First-principles data

At the PET-OMat-S (machine-learned potential) level, BeNaAgSiSe4 (I-4) shows a bulk elastic modulus of 44 GPa.
At the PET-MAD-S 1.6 (machine-learned potential) level, Sr2Mg2Ag3AuZn2 (C2) shows a bulk elastic modulus of 48 GPa.
At the r²SCAN level, FrCsH2O2 (Cm) shows a bulk elastic modulus of 21 GPa.
According to PBEsol, Cs2NaTiBr6 (Fm-3m) has a bulk elastic modulus of 19 GPa.